| Crystal | Symmetry | Theory | Result | experimental value |
|---|---|---|---|---|
| rhombohedral silver rhodium sulfide (AgRhS$_2$) | R3m, no. 160 | r2SCAN shifted to the HSE06 gap | index of refraction at 589 nm for light polarized perpendicular to the c-axis 4.73; c-axis refractive index at 589 nm 4.79 | - |
| Sr2ZrIrO6 (strontium zirconium iridium oxide) | #225 | HSE | largest magnitude of the magnetisation integrated over one Ir-centred atomic sphere 0.51 μ_B | - |
| monoclinic barium yttrium gold telluride (BaYAuTe$_3$) | P2$_1$/m, no. 11 | r2SCAN+rVV10 shifted to the HSE06 gap | calculated absorption onset energy minus bandgap 0.59 eV; photon energy at which the direct absorption coefficient reaches 10 μm⁻¹ 2.57 eV; direct absorption coefficient at 589 nm 3.9 per μm; limiting efficiency of a 0.5-micrometre-thick solar cell based on the direct absorption spectrum 17.7 % | - |
| orthorhombic scandium silver germanide (Sc$_3$Ag$_4$Ge$_4$) | Immm, no. 71 | r²SCAN | average interband dielectric loss factor ε″ over the 800–2500 nm band 21 | - |
| AgIO4 | I41/a | r²SCAN | m$_e$* in the ab plane 0.37 mₑ; electron effective mass m$_e$* along the c direction 0.40 mₑ | - |
| tetragonal lead manganese fluoride (PbMn$_2$F$_8$) | I$\bar{4}$2m, no. 121 | r2SCAN+U shifted to the HSE06 gap | index of refraction at 589 nm for light polarized perpendicular to the c-axis 1.71; c-axis refractive index at 589 nm 1.76 | - |
| Zr3TaCo8 | R3m | r²SCAN | product of resistivity and electron mean free path along the least favourable axis 22.5 ×10⁻¹⁶ Ω m²; transport spin polarization 34 % | - |
| orthorhombic MnCu$_4$Au intermetallic | Cmmm, no. 65 | r²SCAN | electric field gradient (EFG) V$_{zz}$ at manganese nuclei 1.85 ×10²¹ V/m²; manganese electric field gradient (EFG) asymmetry parameter 0.18; unsigned quadrupole coupling constant (QCC) of Mn 14.7 MHz; highest ν$_{NQR}$(Mn) 4.40 MHz | - |
| orthorhombic scandium rhodium silicide (Sc$_3$Rh$_2$Si$_2$) | Pbcm, no. 57 | r²SCAN | E$_{form}$ -1.02 eV/atom | - |
| Mg6Ag5Au | Cmmm | r²SCAN | N(E$_F$) with SOC 0.26 per eV per atom | - |
| triclinic Ag$_2$Co$_3$O$_{14}$P$_4$ | P$\bar{1}$, no. 2 | r2SCAN+U | avg. Bader charge (Ag) 0.73 e; avg. Bader charge (Co) 1.51 e; avg. Bader charge (P) 3.88 e; avg. Bader charge (O) -1.53 e | - |
| triclinic B$_4$FeLi$_4$Mn$_3$O$_{12}$ | P1, no. 1 | r2SCAN+U | cell volume per atom 9.9 Å³ per atom | - |
| BiAl2Te4 (bismuth aluminum telluride) | #126 | r2SCAN+rVV10 shifted to the HSE06 gap | long-wavelength refractive index 3.09; optical dielectric constant 9.58; n(589 nm) 3.71; double refraction at long wavelengths 0.287; birefringence (λ = 589 nm) 0.619; photon energy at which the direct absorption coefficient reaches 1 μm⁻¹ 2.41 eV | - |
| ilmenite-type KO$_3$Sb | - | r2SCAN + SOC | valence-band spin splitting 0.00 meV; valence-band spin-splitting coefficient α 0.00 eV Å; energy separation of the spin-split conduction bands 0.00 meV; spin-splitting strength α in the conduction band 0.00 eV Å | - |
| trigonal rubidium manganese neptunium bromide (RbMnNpBr$_6$) | P$\bar{3}$1c, no. 163 | r2SCAN+U+rVV10 shifted to the HSE06 gap | index of refraction at 589 nm for light polarized perpendicular to the c-axis 1.77; c-axis refractive index at 589 nm 1.73 | - |
| orthorhombic Ca$_7$Ge$_2$N$_2$Sn | Cmmm, no. 65 | r²SCAN | ε$_2$ at 0.5 eV excluding the intraband (Drude) term 8.9; ε$_2$ at 0.75 eV excluding the intraband (Drude) term 5.7; ε$_2$ at 1 eV excluding the intraband (Drude) term 5.0; ε$_2$ at 1.25 eV excluding the intraband (Drude) term 4.7; ε$_2$ at 1.5 eV excluding the intraband (Drude) term 6.4; ε$_2$ at 2 eV excluding the intraband (Drude) term 10 | - |
| Ti3VGa2N2 | P3m1 | r²SCAN | electric field gradient (EFG) V$_{zz}$ at vanadium nuclei -0.75 ×10²¹ V/m²; vanadium electric field gradient (EFG) asymmetry parameter 0.23; unsigned quadrupole coupling constant (QCC) of V 0.938 MHz; highest ν$_{NQR}$(V) 0.200 MHz | - |
| monoclinic yttrium silver tin selenide (YAg$_2$Sn$_3$Se$_6$) | C2/m, no. 12 | r2SCAN+rVV10 | E$_{form}$ -0.69 eV/atom | - |
| orthorhombic lanthanum rhodium silicide (La$_3$Rh$_4$Si$_4$) | Immm, no. 71 | r²SCAN | density of states at the Fermi level 0.49 per eV per atom | - |
| monoclinic As$_4$Hf$_2$NiPd$_3$Ti | Pm, no. 6 | r²SCAN | unsigned quadrupole coupling constant (QCC) of Ni 3.92 MHz; highest ν$_{NQR}$(Ni) 2.00 MHz | - |
| Y2Ni3RuGe4 | P-4m2 | r²SCAN | product of resistivity and electron mean free path along the least favourable axis 64.4 ×10⁻¹⁶ Ω m² | - |
| rhombohedral cesium lithium molybdenum chloride (Cs$_2$LiMoCl$_6$) | R$\bar{3}$m, no. 166 | r2SCAN+U+rVV10 shifted to the HSE06 gap | long-wavelength refractive index 1.84; optical dielectric constant 3.37; n(589 nm) 1.88; double refraction at long wavelengths 0.009; birefringence (λ = 589 nm) 0.011; Abbe no. 29 | - |
| orthorhombic ordered Hf$_{0.5}$Ti$_{0.5}$RuH$_3$ | Amm2, no. 38 | HSE | calculated VBM–CBM gap 0.00 eV | - |
| KSb3O5 | P21/c | r²SCAN | hull distance 0.0 meV per atom; cohesive energy E$_c$ 4.06 eV/atom; ρ 4.68 g/cm3; heat of formation with spin-orbit effects included -1.528 eV/atom | density 4.84 g/cm³ |